First-principles data

crystal, symmetry, functional, heat of formation [eV atom⁻¹]
Zn2GaAl2, "I4/mmm, no. 139", vdW-DF-cx, 0.1
SrLaI5, C2/c, PET-OMat-S (machine-learned potential), -1.7
B2CS, "I-42d, no. 122", PBEsol, -0.2
TiGaAl, P4/nmm, MACE-MPA-0 (machine-learned potential), -0.4